compound & space group & functional & cell volume per atom [Å3/atom] \\
\hline
KMn$_2$Zn$_2$As$_3$ & P4mm & HSE06 hybrid DFT & 22.9 \\